DFT results

Within rev-vdW-DF2, CH3OH adsorbed on Ru(0001) precovered with 1.3 PhEt per nm² (1.59 nm² cell, PhEt: ethylbenzene) is found to have a shortest bond from adsorbate O to surface Ru of 2.29 Å, a C-H bond length within the adsorbate of 1.10 Å, a C-O bond length within the adsorbate of 1.45 Å and a O-H bond length within the adsorbate of 0.98 Å.